## Sc4RhGa3 (P4/mmm, tetragonal), (110) surface, 9.3 Å thick film
r2SCAN+SOC results
density of states within about 0.2 eV of the Fermi energy: 0.672 states/eV per atom